Calculated properties

crystal & symmetry & system & theory & result \\
\hline
trigonal Ga₅AlN₆ & P31m & biaxially strained by -0.75% in the (0001) plane & DFT-PBE & min. optical phonon freq. at Γ (imag. as negative) 143.5 cm-1; average high-frequency dielectric constant 5.653; isotropically averaged refractive index n(λ → ∞) 2.377; linear birefringence (e-ray index minus o-ray index) 0.048 \\
Sb₂SeTe₂ & - & ultrathin sheet & MACE-MPA-0 (machine-learned potential) & min. optical phonon freq. at Γ (imag. as negative) 49.54 cm-1 \\